Calculated properties

rhombohedral CaGe3 (R-3m)
functional: r2SCAN
V/N: 20.9 Å^3/atom

monoclinic GeSi (P21)
functional: r2SCAN
V/N: 21.4 Å^3/atom

monoclinic Ba6SbAs2I3 (C2/m)
functional: r2SCAN+rVV10
V/N: 42.6 Å^3/atom

orthorhombic BaAgGa2Sn (Imm2)
functional: r2SCAN
V/N: 24.9 Å^3/atom

rhombohedral Li2MgPd4Al (R-3m)
functional: r2SCAN
V/N: 13.8 Å^3/atom

tetragonal YSc3Mg12 (P4/mmm)
functional: r2SCAN
V/N: 23.5 Å^3/atom

orthorhombic VAlB (Cmcm)
functional: r2SCAN
V/N: 10.8 Å^3/atom

monoclinic NaAs2S3 (Cm)
functional: r2SCAN+rVV10
V/N: 26.5 Å^3/atom